Simulation summary

Q: What does DFT-r2SCAN give for a regular Si-Si bond with added H near the interface of SiO2 on relaxed Si0.5Ge0.5(001) (0.7 Å into the Si0.5Ge0.5 from interface 2) (remark: one site in one model; the passivant doesn't stay bonded at the defect; not checked against measurements)?
A: The H trapping energy relative to the H interstitial 8.6 Å into Si0.5Ge0.5 (positive = bound), EF = EC of Si0.5Ge0.5 is 0.31 eV.